First-principles data

wurtzite Ga0.75Sc0.25N with Y on 4.17% of the cation sites, stress-free, one quasi-random Ga34Sc12Y2N48 cell by r2SCAN+rVV10 => V per cation 24.47 Å3, axial ratio c/a 1.578, average internal parameter u 0.3857